{"compound": "TiRuRhAl", "space_group": "F-43m", "system": "+2.4% biaxial strain in the (110) plane", "method": "DFT-LDA", "calculated band gap Eg [eV]": 0.00}
{"compound": "Bi2S3", "space_group": "P31c, No. 159", "method": "r2SCAN meta-GGA", "calculated direct band gap [eV]": 1.314, "experiment": "Bi2S3 (Pnma): smallest direct gap 1.7 eV (electrodeposited film)"}
{"compound": "SrCu2Se4", "space_group": "I41/a, No. 88", "method": "DFT (PBEsol)", "cell volume per atom [Å³/atom]": 23.9}
{"compound": "ScHfAu4Si2", "space_group": "Amm2, No. 38", "system": "-2.4% biaxial (001) strain at constant perpendicular cell length", "method": "HSE12s+SOC", "average DOS within approximately ±0.2 eV of the Fermi level [states/eV per atom]": 0.212}